Crystal & Space group & Theory & Result \\
\hline
rhombohedral Li₂VSbO₆ & R3 & r²SCAN+rVV10 & volume 10 Å³ per atom \\
orthorhombic NaPdAg & Imma & DFT-r2SCAN & energy above competing phases -11 meV/atom \\